DFT (PBEsol) gives Sb impurity in Cu at 385 °C and −1.5 GPa (remark: positive pressure is hydrostatic tension) a solute-vacancy binding energy E$_b$ of 0.483 eV and an attempt frequency (ν*) of 3.22 THz.